Simulation summary

ZnBeO2 [Pna21] by r2SCAN meta-GGA → magnetic moment 0.00 μB per atom
(001)-oriented LaIrGe surface [P4/nmm, #129] by r2SCAN+rVV10 → work function 2.41 eV
AlN: AlN with 2 B and 1 Si added, and 2 Al removed, in charge state +2, structure 989d30 by PBEsol → energy from the start 0.21 eV
Cu$_{2}$MgTe$_{2}$ [P-3m1, #164] by r2SCAN meta-GGA → volume 21.8 Å³ per atom
TlCu3Se2 [R3m] by r2SCAN meta-GGA → volume 20.5 Å³ per atom
CdIBr [P-3m1, #164] by r2SCAN meta-GGA → electronic permittivity by r2SCAN 4.39
Ra$_{5}$Sc$_{4}$O$_{11}$ [Cc, #9], compare: mixture by RPBE against the same mixture → energy in RPBE above the mixture of its competing phases 12 meV per atom
BaPdHg [P63/mmc], (10-12) surface by r2SCAN meta-GGA → surface energy 0.51 J/m²
Ca$_{2}$AsCl [R-3m, #166] by r2SCAN+rVV10 → density 3.03 g/cm³, energy above competing phases 24 meV/atom, cohesive energy 4.15 eV/atom
Be4Al5B11O28 [P1] by r2SCAN meta-GGA → energy above competing phases 42 meV/atom
BaCeN$_{2}$ [P4/nmm, #129] by r2SCAN meta-GGA → volume 20.9 Å³ per atom
Mg$_{2}$Hf$_{2}$Pd [I4/mmm, #139] by GGA-PBEsol → volume 19.9 Å³ per atom
PbSn(BO3)2 [R-3] by r2SCAN meta-GGA → formation energy -2.15 eV per atom
CuGaO$_{2}$:Li ([Li] = 10^20.5 cm⁻³, growth temperature 1100 °C, anion share 0.55, Cu share 1) by r2SCAN → log10 of the compensating charge per cm³ 15.62, log10 of the solubility per cm³ 19.82
InCl [Cm, #8] by r2SCAN meta-GGA → formation energy -0.94 eV per atom; vs lab value: InCl (P213): formation enthalpy -186.2 kJ/mol (298.15 K)
CsPbZrF$_{7}$ [Cmc2$_{1}$, #36] by r2SCAN meta-GGA → formation energy -3.45 eV per atom
YBi$_{2}$O$_{4}$F [R-3m, #166] by HSE06+D3 → formation energy -2.27 eV per atom
Bi2CoAlO6 [R3] by r2SCAN+U (remark: without LO-TO splitting) → highest zone-center phonon 718 cm⁻¹
Si: the Si(001) surface with 4 O added, structure ccd023 by PBEsol → energy from the start -1.97 eV
(001)-oriented ZrCuSiAs surface [P4/nmm, #129] by learned potential, on a structure that it relaxed and DFT didn't → adsorption energy of H by a learned potential, on a structure that it relaxed and DFT didn't -0.52 eV, adsorption energy of CH3 by a learned potential, on a structure that it relaxed and DFT didn't 0.16 eV, adsorption energy of H less that of CH3 by a learned potential, on a structure that it relaxed and DFT didn't -0.68 eV
BaRh$_{4}$Ge$_{3}$ [P4/mmm, #123] by r2SCAN meta-GGA → magnetic moment 0.00 μB per atom
In2O3: In2O3 with 1 N and 2 Sn added, and 2 In removed, in charge state +1, structure 8936e6 by r2SCAN meta-GGA → energy from the start -0.16 eV
LaNiSi [P4/nmm, #129] by r2SCAN meta-GGA → formation energy -0.73 eV per atom
Ti$_{2}$Pd$_{2}$In [P4/mbm, #127] by r2SCAN meta-GGA → calculated band gap 0.00 eV